Simulation summary

formula	space group	system	theory	result
Ni6SbTe2	I4mm	(100) slab, 7.5 Å thin film	r2SCAN meta-GGA	avg. NN distance rNN 2.457 Å; extent of the slab's atomic coordinates along the surface normal 6.724 Å; separation of the closest pair of atoms 2.366 Å
TaFeB4	P6/mmm	(11-20) slab, 4.6 Å thin film	r2SCAN meta-GGA	avg. NN distance rNN 1.916 Å; extent of the slab's atomic coordinates along the surface normal 3.101 Å; separation of the closest pair of atoms 1.729 Å
Co3Cu2	R-3m	(10-11) slab, 6.4 Å thin film	r2SCAN meta-GGA	avg. NN distance rNN 2.414 Å; extent of the slab's atomic coordinates along the surface normal 5.746 Å; separation of the closest pair of atoms 2.368 Å
MgCdZn3Te5	Imm2	(010) surface, 8.8 Å film	HSE06 hybrid DFT	avg. NN distance rNN 2.662 Å; extent of the slab's atomic coordinates along the surface normal 7.365 Å; separation of the closest pair of atoms 2.604 Å
In3NP2	Cmc21	(110) slab, 3.8 Å thin film	r2SCAN meta-GGA	avg. NN distance rNN 2.195 Å; extent of the slab's atomic coordinates along the surface normal 2.937 Å; separation of the closest pair of atoms 2.049 Å
Nb4N5	I4/m	(100) surface, 6.8 Å film	r2SCAN meta-GGA	avg. NN distance rNN 2.013 Å; extent of the slab's atomic coordinates along the surface normal 6.126 Å; separation of the closest pair of atoms 1.931 Å
VPt3Zn2	-	(110) thin film, film thickness ca. 8 Å, Miller indices {110} in the underlying tetragonal lattice, Au substitution at the outermost Pt positions	DFT (PBEsol)	avg. NN distance rNN 2.610 Å; out-of-plane distance between the outermost atoms 6.352 Å; substituent–host NN distance in the slab 2.631 Å
Nb5Mn	P4/mmm	(101) surface, 9.1 Å film	r2SCAN meta-GGA	avg. NN distance rNN 2.653 Å; extent of the slab's atomic coordinates along the surface normal 7.847 Å; separation of the closest pair of atoms 2.357 Å
Li2TeCl6	P-31m	freestanding sheet, 1L	HSE06+D3	avg. NN distance rNN 2.547 Å; out-of-plane distance between the outermost atoms 2.824 Å; unit-cell parameter a 6.423 Å
Mg2Pd2In3	C2/m	(110) surface, 7.8 Å film	r2SCAN meta-GGA	avg. NN distance rNN 2.684 Å; extent of the slab's atomic coordinates along the surface normal 6.263 Å; separation of the closest pair of atoms 2.595 Å
Bi2Pd	Fm-3m	(110) surface, 7.2 Å film	r2SCAN meta-GGA	avg. NN distance rNN 2.831 Å; extent of the slab's atomic coordinates along the surface normal 4.835 Å; separation of the closest pair of atoms 2.749 Å
Ta3W2Mo2	P-1	(001) surface, 11.9 Å film	r2SCAN meta-GGA	avg. NN distance rNN 2.665 Å; extent of the slab's atomic coordinates along the surface normal 10.69 Å; separation of the closest pair of atoms 2.578 Å